First-principles data

Calculations on a Sc substitutional on B in zinc-blende boron phosphide with HSE06 yield a d_min(Sc–P), q = +2 of 2.32 Å, a displacement of Sc from the lattice site in charge state +2 of 0.81 Å, a d_min(Sc–P), q = 0 of 2.28 Å and a displacement of Sc from the lattice site in charge state 0 of 0.93 Å.